First-principles data

Crystal & Symmetry & System & Functional & Remark & Net spin on the atom (in its Voronoi cell) [electrons] & Net s spin on the atom (in its PAW sphere) [electrons] \\
\hline
diamond cubic Si & Fd-3m & Al on Si's site next to Te on Si's site, charge 0, spin 1/2, about C3v symmetry, nucleus: Si with 4 Si at 2.35 to 2.36 Å, 5.77 Å from the atom with the most spin, mean of 3 alike & HSE06 & the cell is far too small for this state & 0.004 & 0.002 \\